| Compound | System | Method | Shortest bond from adsorbate C to surface Ti [Å] | Shortest bond from adsorbate N to surface Ti [Å] | Largest change in C-C bond length on adsorption [Å] | Largest change in C-N bond length on adsorption [Å] | Largest change in C-H bond length on adsorption [Å] |
|---|---|---|---|---|---|---|---|
| pyridine adsorbed on bare TiN(100) | molecular adsorbate, areal density 0.86 nm⁻² | r2SCAN+rVV10 | 2.26 | 2.07 | 0.089 | 0.073 | 0.010 |